DFT results

## HfZrSnS6 [P3m1], lanthanum substitutional on zirconium, 1 in every 4 substituted
PBE results
remark: doubtful: it includes the strain energy of another functional's geometry
substitutional energy: 1.59 eV

## Ga3AlP4 [P-4m2], antimony substitutional on phosphorus (next to 4 Ga), 1 in every 16 substituted
PBE results
substitutional energy: 1.05 eV

## GeSi3 [C2/m], gallium substitutional on germanium, 1 in every 8 substituted
BLYP results
remark: doubtful: it includes the strain energy of another functional's geometry
substitutional energy: 0.43 eV

## HfZrN2 [P4/mmm], tantalum substitutional on zirconium, -0.8% biaxial strain in the (001) plane, 1/8 doping
PBEsol results
substitutional energy: 1.65 eV

## rutile-type MgF2, antimony substitutional on magnesium, +1.5% biaxial strain in the (001) plane, 1/8 doping
AM05 results
substitutional energy: 7.27 eV

## LiAg3O2 [Ibam], cadmium substitutional on lithium, 1 in every 4 substituted
PET-OMat-S (machine-learned potential) results
substitutional energy: 2.20 eV

## Al2Ga3As5 [Cm], germanium substitutional on aluminum (site 2 of 2), 1 in every 6 substituted
PBEsol results
remark: doubtful: it includes the strain energy of another functional's geometry
substitutional energy: 1.49 eV

## Ag5CuSn2 [Pm], lithium substitutional on silver (site 1 of 5), 1 in every 20 substituted
PBE results
remark: doubtful: it includes the strain energy of another functional's geometry
substitutional energy: -0.79 eV

## Pb2STe [R-3m], chlorine substitutional on sulfur, 1 in every 7 substituted
revPBE results
remark: doubtful: it includes the strain energy of another functional's geometry
substitutional energy: -0.52 eV

## HfTaNbC3 [P3m1], titanium substitutional on hafnium, 1 in every 4 substituted
PET-OMAD-S (machine-learned potential) results
substitutional energy: 0.28 eV

## TaNb3N4 [P-6m2], carbon substitutional on nitrogen (next to 6 Nb), 1 in every 16 substituted
PET-OMat-S (machine-learned potential) results
substitutional energy: 1.38 eV

## Mg2AuZnSn2 [R3m], manganese substitutional on magnesium (4-fold site), 1 in every 8 substituted
PBE results
remark: doubtful: it includes the strain energy of another functional's geometry
substitutional energy: 1.07 eV